Q: What does PBEsol give for CsNa2As [No. 160]?
A: The volume per atom is 36.1 Å3/atom.

Task: estimate the HSE06 result for cubic perovskite lanthanum aluminum oxide.
Answer: computed band gap 4.89 eV
Experimentally, LaAlO3 (amorphous) has a band gap of 5.6 eV.

Q: What does PBEsol give for Heusler Co2MnGa (-1.6% uniaxial strain along [110])?
A: The total magnetic moment per atom is 1.02 μ_B/atom.
Measurements on unstrained Co2MnGa (L21, Fm-3m) find a saturation moment per atom of 1.01 μB (spontaneous magnetisation at 4.2 or 5 K).

Q: What does HSE06+D3(BJ) give for C2As2F12N2Te4 [No. 14] (at 3 GPa)?
A: The computed lowest direct bandgap is 1.969 eV.

Task: estimate the HSE06+D3(BJ) result for C8H12 [No. 15].
Answer: computed band gap 7.14 eV

Task: estimate the PBEsol result for IrPtAg3Al5 [No. 99].
Answer: volume per atom 15.3 Å3/atom

Task: estimate the PET-OMat-S (machine-learned potential) result for Sc3Ag3VSe8 [No. 166].
Answer: volume per atom 23.1 Å3/atom

Task: estimate the PET-MAD-S 1.6+D3(BJ) (machine-learned potential) result for CuC6F5 [No. 63].
Answer: volume per atom 12.1 Å3/atom